DFT results

At the r²SCAN level, Ta3Sn (Pm-3n) shows a bulk modulus of 190 GPa.
According to GW (G0W0 from r2SCAN), Ba2HfOS3 (Immm) ((001) biaxial strain, ε = +1%) has a calculated smallest direct gap of 3.136 eV.
According to HISS+SOC, Pt2Sn5 (R-3m) has a volume of 23.2 Å³/atom.
According to MACE-MPA-0 (machine-learned potential), Ca2BiNbO6 (C2/m) (remark: without LO-TO splitting) has a highest zone-center phonon frequency of 691 cm-1.
At the PBEsol level, CuAg3Cd2Ge2S2Te6 (P1) (under 4 GPa) (remark: doubtful: this method may have relaxed the cell to another structure than the given one) shows a volume of 24.9 Å³/atom.
At the r2SCANh level, PtZr3S6Se2 (R-3m) shows a calculated smallest direct gap of 1.196 eV.
At the mBEEF level, C4H12Br4FeAs (F-43m) (under 2 GPa) shows a hole mass (harmonic mean over directions) of 0.999 m_e and a largest spin moment on one atom of 3.844 μB.
At the PBEsol level, CaInSn4 (Immm) shows a formation energy of -0.28 eV/atom.